Computed values

- N on O's site near the interface of amorphous HfO2 on amorphous In2O3, 2.3 Å into the amorphous In2O3 from interface 1: HSE06 (remark: one site in one model; one charge is only metastable; the glass itself may hold the carrier; includes a wider rearrangement of the stack; this method missed its lab check) transition level above valence band of amorphous In2O3 (+4/+3) 2.29 eV, transition level above valence band of amorphous In2O3 (+2/+1) 2.12 eV, transition level above valence band of amorphous In2O3 (+2/-1) 2.10 eV, transition level above valence band of amorphous In2O3 (+1/0) 2.29 eV